Compound; Symmetry; Case; Theory; Remark; Result
SnGeSi₄; P3m1; -; TASK; -; mean electron effective mass 0.27 m_e
Li₃Zr₃Pd₂PtGa₃; Imm2; -; DFT-PBEsol; doubtful; static dielectric constant 26
Mg₅S₃SeTe; Imm2; under +6.75% shear between [100] and [010]; r2SCAN+D3(BJ)+SOC; -; calculated band gap 2.3 eV
LaScGa₂; P4/mmm; -; DFT (LDA); -; volume 21 Å³/atom
Ag4CuAl5; P4/mmm; -; PET-OMat-S (machine-learned potential); -; lowest optical phonon at the zone centre (negative if imaginary) 17.38 cm⁻¹
Nb₄V₂CN₅; P3m1; -; rev-vdW-DF2; -; density of states within about 0.4 eV of the Fermi level 0.360 states/eV per atom
Y₅LuN₆; C2/m; -; DFT (r2SCAN); doubtful; mean electron effective mass 0.20 m_e
MgPb₅SSe₅; P2/m; (001)-plane biaxial strain: +4.5%; hybrid DFT (HSE06); -; "lattice constant a 7.745 Å; lattice constant b 4.452 Å; lattice constant c 10.00 Å; density 7.162 g/cm³; mean distance to the nearest neighbour 2.924 Å; shortest distance from S to its first shell of neighbours 2.892 Å"